compound  symmetry  system  method  remark  quadrupole coupling eQVzz/h of ¹⁷O [MHz]  net spin on the atom (in its Voronoi cell) [electrons]
HfO2  Pca21  F on O's site next to interstitial H, charge -1, spin 1/2, on the O site with 3 Hf at a mean 2.10 Å, about C1 symmetry, nucleus: O with 4 Hf at 2.10 to 2.24 Å, 3.93 Å from the atom with the most spin  r2SCAN on HSE06 geometries  this charge is never the stable one; the electron may be partly the host's own  -1.49  0.059